With r2SCAN+U, we obtain for KMnPO3F3 (P21/c) an electron band mass of 13.00 m₀.
Calculations on Na₃Li(CO₃)₂ (C2/m) with r2SCAN yield an energy above the convex hull of 19 meV/atom, a cohesive energy E_c of 4.99 eV per atom and a mass per unit volume of 2.61 g/cc.
Calculations on MgHf₄S₈ (C2/m) with r2SCAN yield an occupation n_5d per Hf atom of 2.8, an occupation n_3p per S atom of 4.7 and an occupied S 3p band center relative to the Fermi level of -4.37 eV.
Calculations on Tb₆TcO₁₂ (R-3) with r2SCAN yield a total magnetization excluding 4f moments of 1 μB per formula unit and a μ₀M (excl. 4f moments) of 0.045 T.
With HSE06, we obtain for FrCuCrTe₃ (P2₁/m) a calculated band gap of 0.00 eV.
With r2SCAN, we obtain for Sc₃Ni₇Zn₂ (R-3m) a V/N of 13.4 Å^3/atom.
With r2SCAN, we obtain for CdSiAsP (I2₁2₁2₁) a mean Bader effective charge Q_B of Cd of 0.62 e, a mean Bader effective charge Q_B of Si of 1.76 e, a mean Bader effective charge Q_B of As of -1.02 e and a mean Bader effective charge Q_B of P of -1.36 e.
Calculations on Sr₃Zn₄ (Immm) with r2SCAN yield an ε″ (interband, 3 eV) of 3.0 and an ε″ (interband, 5 eV) of 3.0.
With r2SCAN, we obtain for AlCr₃VSe₈ (R3m) an unsigned quadrupole coupling constant (QCC) of Cr of 3.44 MHz, a maximum chromium nuclear quadrupole resonance (NQR) frequency of 1.96 MHz, a principal component of the electric field gradient at the vanadium site of 2.55 ×10²¹ V/m², a (V_xx − V_yy)/V_zz at the V site of 0.00, an unsigned quadrupole coupling constant (QCC) of V of 3.21 MHz and a maximum vanadium nuclear quadrupole resonance (NQR) frequency of 0.687 MHz.
With r2SCAN, we obtain for Sr₃Ag₂Sn (Cmmm) a mean Bader effective charge Q_B of Sr of 1.31 e, a mean Bader effective charge Q_B of Ag of -1.16 e and a mean Bader effective charge Q_B of Sn of -1.63 e.
With HSE06, we obtain for BaLaCuTe2Se (Cmcm) a calculated band gap of 1.42 eV.
Calculations on SrPdGe₃ (I4mm) with r2SCAN yield a Pd–Ge nearest-neighbor distance of 2.51 Å and a Sr–Ge nearest-neighbor distance of 3.33 Å.